Q: What does r²SCAN ΔSCF on r²SCAN+rVV10 geometries give for an O atom (in C3H7AlO; bonded to C and Al; accepting an H bond from O) of the adsorbed product of the step O-H* + O-AlMe(OiPr)* → (O)2Al(OiPr)* + CH4 (earlier: AlMe2(OiPr) monomer binds at O-H and loses Me as CH4) on amorphous SiO₂ surface with OH at an areal density of 4.1 nm⁻² (coverage = 0.69/nm2) (remark: not checked against measurements; one small patch, and a learned potential made the glass; the surface is metastable, as it has a lower form; the product may have lower forms)?
A: The core-level O 1s binding-energy shift (relative to O bonded to C and Al in gaseous AlMe2(OiPr)) is 0.71 eV, the initial-state part of the O 1s shift (relative to O bonded to C and Al in gaseous AlMe2(OiPr)) is 1.25 eV and the final-state (screening) part of the O 1s shift (relative to O bonded to C and Al in gaseous AlMe2(OiPr)) is -0.54 eV.

Q: What does ωB97M-V//ωB97X-D3(BJ) give for gaseous 4-NCC6H4NH2 (name: 4-aminobenzonitrile) (remark: more diffuse functions might bind the anion more; the ion is at best metastable)?
A: The C 2p share of the extra electron's orbital in the relaxed anion is 80 %, the N 2p share of the extra electron's orbital in the relaxed anion is 12 %, the share of the extra electron's orbital in the relaxed anion that lies outside the free atoms' occupied shells is 5 % and the root-mean-square radius of the extra electron's orbital in the relaxed anion is 2.5 Å.

Q: What does r²SCAN+rVV10 give for calcium-doped wurtzite ZnO (8.33% of cation sites) ((0001) film, in-plane biaxial strain 0%, a single quasi-random Zn₄₄Ca₄O₄₈ configuration) (remark: this method missed its lab check)?
A: The optical permittivity perpendicular to c is 4.21 and the optical permittivity along c is 4.26.

Q: What does rev-vdW-DF2 give for an ordered monolayer of the amine C18H39N (R-NH2 → RNH2*, R = octadecyl) on pristine α-Al₂O₃(0001) (2.56 molecules/nm², 1 per cell) (remark: this kind of calculation missed its lab check; such tilts were far too large)?
A: The tilt of the tails from the surface normal is 63 degrees.

Task: estimate the LAK on r²SCAN geometries result for an In atom (bonded to 5 O; 3.50 Å from the defect) at interstitial H (charge -1; as H on metal; nearest metals Ga at 1.5 Å, Zn at 2.3 Å, Ga at 2.5 Å, Ga at 2.9 Å and Zn at 3.0 Å) in non-crystalline InGaZnO₄ (remark: such values missed their lab check, which had only other elements; a learned potential made the glass; the structure isn't a minimum in HSE06; usually not the lowest form at this charge).
Answer: quadrupole coupling C_Q of ¹¹⁵In 204 MHz

Q: What does r²SCAN ΔSCF on r²SCAN+rVV10 geometries give for a C atom (bonded to O and W, and to O of the surface) of intact adsorbed W(CO)6 on monoclinic HfO₂(-111) hydroxylated to 2.3 bridged and 2.3 terminal OH groups/nm² (coverage = 0.76/nm2) (remark: its lab check passed, but had no case like this; a bond of the surface opens; less sure, as electrons probably drifted into a level that the hole pulls down)?
A: The core-level C 1s binding energy (from the vacuum level of the adsorbate-free surface, calibrated to one measured line) is 292.25 eV.

Q: What does HSE06 give for erbium at the tantalum position in B-Ta₂O₅ (remark: the host's gap is unsure; 4f levels left out)?
A: The transition level above valence band (0/-2) is 1.16 eV and the transition level below conduction band (0/-2) is 3.60 eV.

Q: What does HSE06 give for gallium at the zirconium position in ordered Hf₀.₅Zr₀.₅O₂ [P2₁] (ordered alloy, elemental reference states for all atomic chemical potentials) (remark: a hybrid suits this metal reservoir poorly; not checked against measurements)?
A: The formation energy with Fermi level in mid gap is 6.07 eV, the most stable charge with Fermi level in mid gap is -1 e, the formation energy with Fermi level at valence band top (charge +1) is 6.50 eV and the formation energy with Fermi level at valence band top (charge -1) is 8.94 eV.